GGA-PBEsol gives Cu2GeS2Se (space group Imm2) a N(E) within ~0.2 eV of EF of 0.064 states/eV per atom, an isotropic shear modulus μ (Hill approximation) of 33.51 GPa, an isotropic Young's modulus in the Voigt–Reuss–Hill (VRH) scheme of 88.36 GPa, a Poisson's ratio (Hill) of 0.318, a speed of sound (longitudinal, polycrystalline) of 5.011 km/s and a transverse sound velocity vt of the polycrystalline aggregate of 2.587 km/s.

r²SCAN gives AlHfIr₂Sr (space group I4̄m2, #119) a N(E) within ~0.2 eV of EF of 0.506 states/eV per atom, a ħω_p (directional average) of 3.658 eV, a bare in-plane plasma frequency ωp,ab of 3.584 eV, a Drude plasma energy ħω_p along the c axis of 3.801 eV, a direction-averaged resistivity scaling figure of merit (ρ0λ) of 17.97 10⁻¹⁶ Ω m² and a basal-plane ρλ of 19.37 10⁻¹⁶ Ω m².

r2SCAN+rVV10 gives CuOSc₂ (space group R3m, #160) (+3% biaxial strain parallel to (0001)) a N(E) within ~0.2 eV of EF of 0.643 states/eV per atom, a ⟨vF⟩ of 2.418 10⁵ m/s, an E(ε) − E(0) of 15.63 meV atom⁻¹ and a mean biaxial stress (tension positive) of 5.492 GPa.

DFT-LDA predicts that SeTi₂ (space group P4/nmm, #129) (lattice fixed to that of Zr₂Se) has a N(E) within ~0.2 eV of EF of 0.667 states/eV per atom.